Computed values

bare β-Ga$_{2}$O$_{3}$ (010) surface, surface Ga atom (bonded to 5 O, and to F of the adsorbate; 1.6 Å below the adsorbate-free surface's top heavy atom) beside reacted NF3 (split into NO (with O from the slab, with no bond to the surface) and 3 × F (on Ga)), adsorbate coverage of 0.73 per nm²; PBEsol ΔSCF on r²SCAN+rVV10 geometries (remark: its lab check passed, but had no case like this; the surface is metastable, as it has a lower form; other products may be lower); Ga 2p3/2 binding energy shift relative to the substrate peak: 0.49 eV